Computed values

Formula, Symmetry, Case, Functional, Remark, Result
monoclinic HfO₂, -, "F incorporated on the O sublattice next to Nb incorporated on the Hf sublattice, charge 0, spin 1, on the O site with 3 Hf at a mean 2.08 Å, about C1 symmetry, nucleus: F with 2 Hf at 2.12 to 2.23 Å and 1 Nb at 2.22 Å, part of the defect, 2.22 Å from the atom with the most spin", r2SCAN on HSE06 geometries, in a test radical the isotropic part was over 25% off the all-electron value, a_iso(¹⁹F) 16.1 MHz; anisotropic hf coupling A_aniso of ¹⁹F (A∥ = A_iso + 2A_aniso) 10.6 MHz
H-capped 4H-SiC(0001), -, "reaction Cl(g) + H* → HCl(g) (abstraction by a radical) at a surface Si atom, 0.98 nm² supercell", r2SCAN+rVV10, not checked against measurements, "reaction energy from separated reactants to separated products -0.66 eV; energy of reaction with all products still adsorbed, relative to the isolated reactants -0.93 eV; energy change on desorption of the product molecule (adsorbed → gas) 0.27 eV"
monoclinic ZrO₂, "P2₁/c, no. 14", "Nb incorporated on the Zr sublattice next to interstitial F, charge -2, spin 1, about C1 symmetry, nucleus: Zr with 7 O at 2.08 to 2.25 Å, 3.51 Å from the atom with the most spin", DD-PBE0 on HSE06 geometries, hardly checked against measurements for such a metal; the isotropic part lacks core polarization, ⁹¹Zr anisotropic hyperfine coupling constant b (A∥ = a + 2b) -0.29 MHz
amorphous In-Zn oxide (In:Zn = 5:1), -, "O atom (bonded to 3 In and 1 Zn; 3.21 Å from the defect) at an O vacancy with one H 2.1 Å away (charge -1; as H on metal; the missing O was bonded to 3 In; the metals nearest to the vacant site are In at 1.7 Å, In at 1.8 Å, In at 2.2 Å, In at 3.6 Å and In at 3.9 Å)", r2SCAN, "not checked against measurements; a learned potential made the glass; the structure isn't a minimum in HSE06; metals trap two of the electrons, and in HSE06 such forms are almost never as stable as charge +1; without the cell's charged background, about 0.2 eV higher per unit of positive charge; with the core hole its sign may differ", initial-state O 1s core-level shift (CLS) from the mean O binding energy in the defect-free film -0.05 eV; initial-state oxygen 1s core-electron binding energy minus that of the same atom without the defect -0.31 eV
clean Mo(110), -, "C atom (bonded to H, O and 2 C; one of 4 alike) of intact adsorbed Hf(OiPr)4, areal coverage of 0.65 per square nanometer", r2SCAN on r2SCAN+rVV10 geometries, -, Bader charge on C in the ground state 0.48 e; atoms-in-molecules (AIM) charge on C with the core vacancy present and its charge counted -0.56 e; change in adsorbate Bader electron population from the ground state to the core-hole state (overestimates electron transfer) 0.55; spread of initial-state C 1s binding-energy shifts over like sites (maximum minus minimum) 0.34 eV
"NiN adsorbate on NiAl(100), Al-terminated", -, -, r2SCAN+rVV10//rev-vdW-DF2, the same calculation in rev-vdW-DF2 missed its lab check, formation energy referenced to solid Ni and gas-phase NH₃ and H₂ 0.37 eV
Si, "Fd3̄m, no. 227", "Ge interstitial at the 30° Shockley partial dislocation, Burgers vector 1/6⟨112⟩, line along ⟨110⟩, glide plane (111), core structure: glide set, with its core atoms paired along the line, one defect per 15.4 Å of line", HSE06 on r2SCAN geometries, not checked against measurements, "thermodynamically stable defect charge state at the core, midgap Fermi level 0.00 e; thermodynamically stable defect charge state in bulk, midgap Fermi level 2 e; ε(+1/0) − E_VBM,bulk at the core 0.57 eV; (+2/0) transition level above the bulk valence band maximum for the defect in bulk material 0.63 eV"
OH-terminated α-Al₂O₃(0001) with 15.3 bridging OH per nm², -, "one impact of a neutral 25 eV Ar atom, normal incidence, impact parameter 1.44 Å to H (0.8 Å above the top) and 0.95 Å to O (at the top), slab at 0 K, at the instant of peak force on the projectile", PBEsol on r2SCAN geometries, "not checked against measurements; one trajectory, not a mean", P.E. w.r.t. the resting slab and a non-interacting projectile 6.88 eV
cubic Sc2O3, Ia-3, "N on O's site next to a vacancy of O, in its lowest form at each charge", DD-r2SCAN, the supercell may bias an open shell's anisotropy; not checked against measurements, "lowest principal elastic dipole moment at charge 0 (positive sign: defect expands the lattice) 1.8 eV; intermediate eigenvalue of the elastic dipole tensor in charge state 0 (positive for lattice expansion) 3.0 eV; elastic dipole tensor, max. principal value (q = 0, > 0 for expansion) 5.0 eV"
a-InGaZnO (In:Ga:Zn = 2:1:1), -, "O atom (bonded to 2 In and 2 Zn; 3.98 Å from the defect) at interstitial H (charge -1; as a hydroxyl; nearest metals Ga at 2.4 Å, In at 2.5 Å, Ga at 2.7 Å, Zn at 2.7 Å and In at 2.7 Å)", LAK on r2SCAN geometries, "such values missed their lab check; a learned potential made the glass; metals trap two of the electrons, and in HSE06 such forms are almost never as stable as charge +1; includes a lasting rearrangement of the glass", C_Q(¹⁷O) -1.75 MHz
amorphous In-Ga oxide (In:Ga = 3:1), -, "Ga atom (bonded to 6 O at 1.97 to 2.08 Å), defect-free, quenched sample 7", HSE06 on r2SCAN geometries, such values missed their lab check; a learned potential made the glass, gallium-71 quadrupolar coupling C_Q -14.9 MHz
reaction AlH(CH3)2* → AlH(CH3)* + CH3* on Al-terminated θ-CuAl2(001) precovered with 3.8 (Cp) per nm², -, surface cell area 1.83 nm², harmonic transition-state theory on r2SCAN+rVV10//rev-vdW-DF2, "the same calculation in rev-vdW-DF2 missed its lab check on clean surfaces' barriers; the barrier may be far too high, as the path may not begin at the reactant's lowest pose; the saddle has no imaginary mode on a rigid slab; the surface itself rearranges; the layer rearranges into a higher form than its reference, and a lower one may exist; the search may have missed a lower arrangement of the layer", decadic logarithm of the reactive sticking coefficient at 300 °C in the absence of blocking by the layer -10.6
Ti2N, P42/mnm, "dissolved Ga, rich limits set by the pure elements or spontaneous vacancies, ignoring other compounds", PBEsol on r2SCAN geometries, the same calculation in r2SCAN missed its lab check; this route is in doubt, "equilibrium activation energy Q for diffusion via Ti vacancies in the Ti-rich limit, measured from its lowest-energy site 6.55 eV; equilibrium E_a for Ti-vacancy-assisted diffusion from the ground-state site, N-rich 3.78 eV"
"ruthenium thermal ALD on Ru(0001), metal precursor [RuCl₂(CO)₃]2, co-reactant B₂H₆", -, "doses: 10 Pa for 2 s then 100 Pa for 10 s, with 5 s purges", a mean-field microkinetic model on optB88-vdW//rev-vdW-DF2 (worse than guessing on published processes), "this model missed its lab check; the model has no sink for the precursor's carbon, so any that stays limits growth; unlimited, CVD-like growth from an endless supply of gas; growth counts as unlimited only by its amount, and may be saturated", net growth per cycle (GPC) of Ru at 200 °C 37 atoms/nm²; net growth per cycle (GPC) of Ru at 300 °C 40 atoms/nm²
tetragonal SrTiO₃, "I4/mcm, no. 140", "Na incorporated on the Sr sublattice next to Sc incorporated on the Ti sublattice, charge -1, spin 1/2, about C1 symmetry, nucleus: O with 2 Ti at 2.05 to 2.07 Å, 1 Na at 2.74 Å and 2 Sr at 2.74 to 2.81 Å, with the most spin", HSE06, this charge is never the stable one; some of the distortion may be the host's own, local p-channel spin population (PAW-sphere projection) 0.595 electrons
GeSe with an amorphous structure, -, "reaction Ge-Se + CH3OH → Ge-OCH3 + H-Se of one molecule with one Ge-Se bond, in the cleavage product of an individual 2.36 Å Ge–Se bond chosen for a low-lying transition state, target Ge bearing 4 Se, departing Se shared by 2 Ge, bridging angle 97°", r2SCAN+rVV10, a learned potential made the glass, separation between the Ge under attack and the departing Se 3.65 Å; d(Ge–O) between the attacked atom and the O from the molecule 1.79 Å; distance of the transferred hydrogen atom from the molecule's oxygen atom 4.10 Å; internuclear distance r from the migrating H to the leaving-group Se 1.49 Å
interstitial O at the Σ3 (112)[1-10] symmetric tilt grain boundary in rock-salt TiN, -, one solute atom per 0.88 nm², PBEsol, not checked against measurements, "Δ(2γ_int) per solute atom in the Rice-Wang model, solute in the as-cleaved position (negative = embrittling) 1.11 eV"
clean Rh(111) surface after uptake of 8.0 I atoms/nm², -, 0.75 nm² surface cell, r2SCAN+rVV10, r2SCAN+rVV10's magnetism here may be an artefact, "mean Bader charge before modification of surface Rh bonded to 1 I of the added atoms -0.05 e; mean net atomic charge (Bader) after modification, surface Rh with 1 added I neighbors 0.01 e; mean interatomic distance, prior to modification, along the Rh–Rh back bonds that stay intact, for surface Rh binding 1 added I 2.668 Å; avg. Rh-Rh back bond length, modified surface, intact bonds, surface Rh with 1 added I 2.671 Å"
bare GaN(10-10), -, "ordered monolayer of the carboxylic acid C13H26O2 (R-COOH → RCOO* + H*, R = dodecyl, H* on a surface anion), 3.04 molecules per nm², 1 per cell", r2SCAN+rVV10 on rev-vdW-DF2 geometries, this kind of calculation missed its lab check; such changes were mostly too negative, "change in work function after coating, taken as the vacuum-level step with band bending neglected -1.25 eV"
α-cristobalite SiO2(101) with 4.9 single silanols per nm², -, "surface O atom (bonded to Si, and to Hf of the adsorbate; 0.3 Å below the adsorbate-free surface's top heavy atom) beside the adsorbed product of the step O-HfCl3* + H → O-HfCl2* + HCl (earlier: HfCl4 binds at O-H and loses Cl as HCl), coverage 0.61 per nm²", r2SCAN on r2SCAN+rVV10 geometries, the product may have lower forms, Bader charge on O in the ground state -1.46 e; atoms-in-molecules (AIM) charge on O with the core vacancy present and its charge counted -0.83 e
gaseous MnCp(CO)(SMe2)⁻, -, "quartet, in loosely held pieces, anion of: carbonyl(cyclopentadienyl)(dimethyl sulfide)manganese", r2SCAN-D4//ωB97X-D3(BJ), a ground state's spin is unsure, relative electronic energy of the doublet state (quartet = 0) -0.16 eV
Mn atom inserted into amorphous HfSiO₄, -, "defect charge +3, E_F at mid-gap, mean over cells (lowest-energy site in each)", r2SCAN+rVV10 on r2SCAN geometries, not checked against measurements; a learned potential made the glass, solution energy referenced to bulk Mn 0.58 eV; E_sol vs. isolated Mn atom -2.88 eV
Si substituted at the Cu position in non-crystalline Cu₅₀Zr₅₀, -, averaged over sites, PBEsol on r2SCAN geometries, not checked against measurements; a learned potential made the glass; only 1 site gave a value; sites were chosen for an easy hop of the host's atom, "vacancy binding energy, E_b, with a neighbouring Cu vacancy (positive if attractive) -0.08 eV; vacancy-mediated migration barrier into an adjacent Cu vacancy 0.05 eV"
monoclinic (P21/c) Hf0.5Zr0.5O2 with Sr on 3.12% of the cation sites and compensating vacancies on 1.56% of the O sites, -, "clamped to the polar phase's (001) plane at -1% biaxial strain, in its own lowest orientation, one quasi-random Zr16Hf15SrO63 cell", r2SCAN, not checked against measurements, relative energy with respect to the ferroelectric Pca2_1 film -31.4 meV per formula unit